Simulation summary

Crystal & Space group & Case & Theory & Remark & Result \\
\hline
near-interface V_Ga at Al$_{2}$O$_{3}$/Ga-terminated GaAs(001) & - & 0.8 Å into the GaAs from interface 1, the upper cation-terminated (001) face of GaAs against Al$_{2}$O$_{3}$, site bonded to 2 As + 2 O & HSE & one site in one model; a metastable level; includes a wider rearrangement of the stack; not converged with the cell's size; this method missed its lab check & defect transition level (+1/0) above E$_{V}$ of GaAs 0.56 eV; energy from the +1/0 defect transition level up to the GaAs CBM 0.69 eV; +1/0 trap level above the valence band edge of amorphous Al$_{2}$O$_{3}$ 3.32 eV; conduction band minimum of amorphous Al$_{2}$O$_{3}$ minus the (+1/0) charge transition level 2.12 eV \\
MgO & Fm-3m, no. 225 & magnesium-site scandium next to a hydrogen interstitial defect, lowest formation energy configuration for each q & HSE & the pair may not be bound; not checked against measurements & minimum principal component of the elastic dipole tensor, charge state +2, Fermi level at the valence band maximum (positive for expansion) 7.7 eV; elastic dipole tensor, middle principal component, q = +2, E$_{F}$ at VBM, positive if the defect expands the lattice 13.1 eV; highest principal component of the elastic dipole tensor, P$_{max}$ (charge state +2, Fermi level at the valence band maximum, positive for expansion of the host) 13.1 eV \\
monoclinic O$_{2}$Zr & - & zirconium-site titanium next to an oxygen interstitial, charge -1, spin 1/2, about C1 symmetry, nucleus: Zr with 8 O at 2.07 to 2.35 Å, 2.13 Å from the atom with the most spin & HSE & this charge is never the stable one; the isotropic part is numerically unsure by about 3 MHz; the isotropic part lacks core polarization & smallest-magnitude principal value of the ⁹¹Zr hyperfine tensor 14.7 MHz; intermediate-magnitude principal value of the ⁹¹Zr hyperfine tensor 15.2 MHz; largest-magnitude principal value of the ⁹¹Zr hyperfine tensor 16.1 MHz \\
a-GaZnO (Ga:Zn = 1:5) & - & Zn atom (bonded to 4 O; 3.10 Å from the defect) at an O vacancy with one H 2.3 Å away (charge -1; as H on metal; the missing O was bonded to 2 Ga and 1 Zn; the metals nearest to the vacant site are Ga at 1.6 Å, Ga at 1.8 Å, Zn at 2.5 Å, Zn at 2.9 Å and Zn at 3.3 Å) & LAK on r2SCAN geometries & such values missed their lab check; a learned potential made the glass; metals trap two of the electrons, and in HSE06 such forms are almost never as stable as charge +1 & ⁶⁷Zn quadrupolar coupling constant C_Q -8.0 MHz \\
amorphous Ga-Zn oxide (Ga:Zn = 5:1) & - & O atom (bonded to 2 Ga and 1 Zn; 3.19 Å from the defect) at an O vacancy with one H 2.9 Å away (charge -1; as H on metal; the missing O was bonded to 3 Ga; the metals nearest to the vacant site are Ga at 1.5 Å, Ga at 1.6 Å, Ga at 2.1 Å, Ga at 3.1 Å and Ga at 3.5 Å) & r²SCAN & such values missed their lab check; a learned potential made the glass; metals trap two of the electrons & NQCC C_Q for ¹⁷O 4.71 MHz; η$_{Q}$ 0.76 \\
Co2/H-Si(111), with one H on every top Si atom & - & lowest energy found, reactions with the surface allowed & r2SCAN+rVV10 & this method missed its lab check; an atom lies within the surface; the lowest form lies wholly beneath the top layer; it reacts with the surface, and a lower structure may well be missing; the reference is hcp Co, though this method puts fcc lower & formation energy per atom relative to the bulk metal 1.46 eV \\
hydroxylated rutile SnO2(110), with 4.7 terminal OH and 4.7 bridging OH per nm² & - & Ga atom (in C2H5Ga; bonded to C, and to 4 O of the surface) of the adsorbed product of the step O-H* + O-GaEt2* → (O)2GaEt* + C2H6 (earlier: GaEt3 binds at O-H and loses Et as C2H6), coverage 0.78 per nm² & r2SCAN on r2SCAN+rVV10 geometries & the product may have lower forms & Bader atomic charge q(Ga) in the electronic ground state 1.69 e; Bader atomic charge q(Ga) in the core-hole final state, hole charge counted 2.00 e; screening electrons gained by the adsorbate with the core hole (Bader count, which overstates charge transfer) 0.43 \\
a 3-atom Ag cluster on bare CoSi2(111), ending in a Si-Co-Si trilayer & - & lowest form found, unreacted with the surface & RPBE & the same calculation in r2SCAN+rVV10 missed its lab check & average adatom–adatom binding energy per atom of the cluster, isolated-adatom reference (positive = attractive) -0.29 eV; reaction energy for cluster(N) → cluster(N−1) + isolated adatom, all adsorbed -0.37 eV; formation energy per atom relative to the bulk metal -0.07 eV; binding energy per atom relative to free atoms (positive = bound) 2.09 eV \\
C2H2 adsorbed on Ir(100) & - & - & optB88-vdW//rev-vdW-DF2 & the same calculation in rev-vdW-DF2 missed its lab check on binding energies & adsorption free energy in the harmonic approximation at 200 °C and 10 Pa -2.28 eV; adsorption free energy in the harmonic approximation at 300 °C and 10 Pa -2.02 eV; adsorption free energy in the harmonic approximation at 400 °C and 10 Pa -1.76 eV \\
hexagonal GaN & - & gallium-site aluminum next to the nitrogen vacancy, spin state with total moment 1 μB for defect charge +2 and 0 μB for defect charge +1 & HISS + one-dimensional multiphonon theory with HSE06 coupling & one charge is never the lowest (negative U); the pair isn't bound at some charges; other routes probably dominate; such values missed their lab check badly, and real capture can be far faster & direct multiphonon electron capture cross-section at room temperature, charge state +2 8.9e-24 cm² \\
clean W(110) single-crystal surface & - & ordered monolayer of the phosphonic acid C7H9O3P (R-PO(OH)2 → RPO3H* + ½ H2, R = benzyl), 4.04 molecules per square nanometre, with 2 in the computational cell & rev-vdW-DF2 & this kind of calculation missed its lab check & z$_{max}$(molecules) − z$_{max}$(uncoated surface), excluding H atoms 7.5 Å \\
amorphous SiO$_{2}$ with a surface OH density of 4.1 nm⁻² & - & band of the Si-O stretch of OH bonded to Si (mixed with the bend of OH bonded to Si; motion of the slab's own bonds; the higher in wavenumber of 2 such; one mode per cell) at the reacting site before the step O-H* + O-SiCl3* → (O)2SiCl2* + HCl (earlier: SiCl4 binds at O-H and loses Cl as HCl), cell area 1.5 nm² & rev-vdW-DF2 & not checked against measurements; one small patch, and a learned potential made the glass & integrated IR absorption intensity per cell, polarised along the surface normal 13 km/mol \\
AlN in the NaCl (B1) structure containing 12.5% gallium and 12.5% lutetium on the metal sites & - & σ = 0, single SQS configuration, Al$_{36}$Ga$_{6}$Lu$_{6}$N$_{48}$ & HSE06 on r2SCAN+rVV10 geometries & not checked against measurements & valence band offset relative to the wurtzite phase (anion-aligned) 0.87 eV; conduction band edge position relative to the wurtzite conduction band edge, aligned at the anions 0.29 eV \\
a-HfO$_{2}$/a-In$_{2}$O$_{3}$ stack & - & O atom (bonded to 3 In at 2.04 to 2.11 Å; 2.9 Å from the defect's centre; 3.2 Å into the amorphous In2O3 from the interface) at an In vacancy with added 3 H (charge 0; 3.4 Å into the amorphous In2O3 from the interface) in a stack & HSE06 ΔSCF & atoms' shifts narrowly missed their lab check; one small model of the interface; includes a wider rearrangement of the stack & O 1s XPS peak shift toward higher binding energy from the average position inside the amorphous In$_{2}$O$_{3}$ before the defect is introduced -0.37 eV \\
a-InGaO (In:Ga = 1:2) & - & O atom (bonded to 1 In and 2 Ga; 3.96 Å from the defect) at interstitial H (charge -1; as a hydroxyl; nearest metals Ga at 2.5 Å, In at 2.6 Å, Ga at 2.8 Å, In at 2.9 Å and Ga at 2.9 Å) & LAK on r2SCAN geometries & such values missed their lab check; a learned potential made the glass; metals trap two of the electrons, and in HSE06 such forms are almost never as stable as charge +1; includes a lasting rearrangement of the glass & NQCC C_Q for ¹⁷O 4.89 MHz \\
monoclinic Ga$_{2}$O$_{3}$ & - & gallium-site calcium next to gallium-site indium, charge 0, spin 1/2, on the Ga site with 6 O at a mean 2.00 Å and the Ga site with 6 O at a mean 2.00 Å, about C1 symmetry, nucleus: Ga with 6 O at 1.93 to 2.06 Å, 2.06 Å from the atom with the most spin & HSE & the isotropic part lacks core polarization & isotropic hyperfine parameter a(⁶⁹Ga) -44.6 MHz; axial hyperfine coupling constant b of ⁶⁹Ga (with A∥ = a + 2b) -0.51 MHz \\